Calculated properties

Compound & Case & Functional & Remark & P 2p binding energy minus that of phosphorus substituting for gallium in charge state +2 [eV] \\
\hline
wurtzite gallium nitride & P–P defect pair (PN–PN), charge 0, atom: P with 4 Ga at 2.19 to 2.21 Å, part of the defect & PBEsol ΔSCF on r2SCAN geometries & such values missed their lab check, which had only other elements & -5.73 \\